DFT results

At the PBEsol level, YRuZnSi2 (space group #119) (remark: without LO-TO splitting) shows a maximum zone-center phonon frequency (no LO-TO splitting) of 417 cm-1.